Calculated properties

| Compound | Case | Theory | Remark | Result |
|---|---|---|---|---|
| bare α-Al2O3(0001) | C atom (bonded to 3 H and N; one of 6 alike) of intact adsorbed Al(NMe2)3, coverage 0.73 per nm² | r2SCAN ΔSCF on r2SCAN+rVV10 geometries | its lab check passed, but had no case like this; partly dissociated, with a bond stretched by over 18% | C 1s core ionization energy (relative to the vacuum level of the surface with no adsorbate, calibrated using one experimental peak) 290.59 eV |
| bare Ru(0001) surface | C atom (bonded to 3 C) of intact adsorbed Pt(MeCp)Me3, 0.99 nm⁻² coverage | RPBE ΔSCF on r2SCAN+rVV10 geometries | its lab check passed, but had no case like this; partly dissociated, with a bond stretched by over 18%; at best metastable, as a reacted form is lower | binding energy of the C 1s photoemission line (zero at the Fermi level, calibrated using one measured line) 284.06 eV |
| bare Mo(110) surface | C atom (bonded to H and 2 C, and to Mo of the surface; C-C 1.47 Å, C-surface Mo 2.25 Å; one of 2 alike) of intact adsorbed (benzene)(1,3-cyclohexadiene)ruthenium, 0.89 nm⁻² coverage | PBEsol ΔSCF on r2SCAN+rVV10 geometries | its lab check passed, but had no case like this; partly dissociated, with a bond stretched by over 18% | binding energy of the C 1s photoemission line (zero at the Fermi level, calibrated using one measured line) 283.91 eV |
| TaC(001)/m-HfO2(001)/TaC(001) MIM structure | C atom (bonded to 6 Ta at 2.18 to 2.24 Å; 3.1 Å from the defect's centre; 2.2 Å into the electrode from the electrode's outer plane) at a C vacancy (4.4 Å into the electrode from the electrode's outer plane) in a stack | PBEsol ΔSCF on r2SCAN geometries | atoms' shifts narrowly missed their lab check; one small model of the interface; the stack has a lower, rebuilt form | C 1s CEBE (zero at E_F, scale calibrated to one measured line) 283.59 eV; C 1s XPS peak shift on the binding-energy scale, measured from the mean position inside the defect-free electrode 0.25 eV; C 1s binding energy shift due to initial-state effects, relative to the line averaged over the electrode interior before the defect is introduced 0.09 eV; total minus initial-state C 1s core-level shift, both measured from the mean line inside the electrode in the defect-free model 0.16 eV |
| clean (0001) surface of hexagonal La2O3 | C atom (in C5H7O2; bonded to H and 2 C) of reacted acetylacetone (enol) (split into C5H7O2 (on La) and H (on O)), 0.83 nm⁻² coverage | r2SCAN ΔSCF on r2SCAN+rVV10 geometries | its lab check passed, but had no case like this; other products may be lower; a little less sure, as it converged slowly | C 1s core ionization energy (relative to the vacuum level of the surface with no adsorbate, calibrated using one experimental peak) 289.04 eV |
| bare cubic TaN(100), distorted | C atom (bonded to H and 2 C, and to Ta of the surface; C-C 1.45 to 1.46 Å, C-surface Ta 2.36 Å; one of 2 alike) of intact adsorbed CoCp2, coverage 0.65 per nm² | r2SCAN ΔSCF on r2SCAN+rVV10 geometries | its lab check passed, but had no case like this; the thin slab distorts; the surface is metastable, as it has a lower form; partly dissociated, with a bond stretched by over 18%; the slab is probably too thin, so it may be 0.4 eV off | binding energy of the C 1s photoemission line (zero at the Fermi level, calibrated using one measured line) 284.07 eV |
| bare GaN(10-10) | C atom (in C6O5W; bonded to O and W; one of 4 alike) of reacted W(CO)6 (split into C6O5W (on Ga and N) and O (on Ga)), coverage 1.01 per nm² | HSE06 ΔSCF on r2SCAN+rVV10 geometries | its lab check passed, but had no case like this; other products may be lower; less sure, as electrons probably drifted into a level that the hole pulls down | C 1s core ionization energy (relative to the vacuum level of the surface with no adsorbate, calibrated using one experimental peak) 292.21 eV |
| OH-terminated α-cristobalite SiO2(101) bearing 4.9 single Si–OH groups per square nanometer | C atom (in a molecule with no bond to the surface; bonded to 2 H, O and C; one of 2 alike) of intact adsorbed SiHMe(OEt)2, 0.61 nm⁻² coverage | r2SCAN ΔSCF on r2SCAN+rVV10 geometries | its lab check passed, but had no case like this | C 1s core ionization energy (relative to the vacuum level of the surface with no adsorbate, calibrated using one experimental peak) 292.37 eV |
| bare Pt(111) surface | C atom (bonded to N and 2 C, and to Pt of the surface) of intact adsorbed aniline, 0.94 nm⁻² coverage | r2SCAN ΔSCF on r2SCAN+rVV10 geometries | its lab check passed, but had no case like this | binding energy of the C 1s photoemission line (zero at the Fermi level, calibrated using one measured line) 285.54 eV |
| bare rutile-phase SnO2 (110) substrate | C atom (in C5H7O2; bonded to 3 H and C; one of 2 alike) of reacted acetylacetone (enol) (split into C5H7O2 (on Sn) and H (on O)), 0.78 nm⁻² coverage | r2SCAN ΔSCF on r2SCAN+rVV10 geometries | its lab check passed, but had no case like this; other products may be lower | C 1s core ionization energy (relative to the vacuum level of the surface with no adsorbate, calibrated using one experimental peak) 290.84 eV |
| clean (001) face of HfO2 in the monoclinic phase | C atom (bonded to 3 H and Si; one of 3 alike) of intact adsorbed SiMe3(NMe2), 0.95 nm⁻² coverage | PBEsol ΔSCF on r2SCAN+rVV10 geometries | its lab check passed, but had no case like this; the surface is metastable, as it has a lower form; a bond of the surface opens | C 1s core ionization energy (relative to the vacuum level of the surface with no adsorbate, calibrated using one experimental peak) 289.67 eV |
| amorphous Si3N4 with 4.3 F and 4.3 NH per nm² | C atom (bonded to 3 H and C) of intact adsorbed EtOH, coverage 0.86 per nm² | HSE06 ΔSCF on r2SCAN+rVV10 geometries | its lab check passed, but had no case like this; one small patch, and a learned potential made the glass; the surface is metastable, as it has a lower form | C 1s core ionization energy (relative to the vacuum level of the surface with no adsorbate, calibrated using one experimental peak) 290.79 eV |